With HSE06, we obtain for Li4SiSe4 (#121) a computed band gap of 3.90 eV.

With r²SCAN, we obtain for Th3InN (Pm-3m) a computed band gap of 0.00 eV.

With HSE06, we obtain for AlICl6 (#12) a computed band gap of 3.33 eV.

With r2SCAN+rVV10, we obtain for Cs2Bi4S7 (#12) a computed band gap of 1.35 eV.

Calculations on LiGaSi2O6 clinopyroxene (#15) with HSE06 yield a computed band gap of 6.52 eV.

With r²SCAN, we obtain for Ca2MnFeO5 (#26) a computed band gap of 0.94 eV.

With HSE06, we obtain for CsRbO (#14) a computed band gap of 2.96 eV.

With PBE, we obtain for Sc2Sb (#129) a computed band gap of 0.00 eV.

With HSE06, we obtain for CdThSnBr8 (#82) a computed band gap of 3.83 eV.

Calculations on LiCoMnO4 (#74) with PBE yield a computed band gap of 0.66 eV.

With HSE06+D3, we obtain for CoO (cobalt(II) oxide) (#194) a computed band gap of 3.69 eV.

With HSE06, we obtain for SrPa2O6 (#139) a computed band gap of 3.75 eV.

With r²SCAN, we obtain for Bi2GeTe4 (R-3m) a computed band gap of 0.98 eV. In the lab, it shows a band gap of 0.19 eV (trigonal).

With HSE06, we obtain for KBiTi2O6 (#107) a computed band gap of 4.27 eV. In experiments on K0.5Bi0.5TiO3 (alloy, P4mm), the optical gap is 3.01 eV (ceramic, direct, (αhν)^2 plot, UV-visible Tauc plot).

With r²SCAN, we obtain for Ni2CoGa (I4/mmm) a computed band gap of 0.00 eV.

Calculations on NaZnAl3As4 (#215) with r²SCAN yield a computed band gap of 1.70 eV.

With HSE06, we obtain for KLiCdTe2 (I-4m2) a computed band gap of 2.23 eV.

With r2SCAN+U, we obtain for LiCrTcO4 (#4) a computed band gap of 1.08 eV.

With HSE06, we obtain for KNiF2 (P4/mmm) a computed band gap of 2.51 eV.

Calculations on Li3PS4 (lithium thiophosphate) (#26) with r²SCAN yield a computed band gap of 3.23 eV.

With r²SCAN, we obtain for RbPdAuCl4 (P-1) a computed band gap of 0.14 eV.

With r2SCAN+rVV10, we obtain for CsRb2Bi (#225) a computed band gap of 0.90 eV.

With HSE06, we obtain for KTl2ScF6 (#225) a computed band gap of 6.02 eV.

With HSE06, we obtain for Rb2PH2 (#8) a computed band gap of 2.02 eV.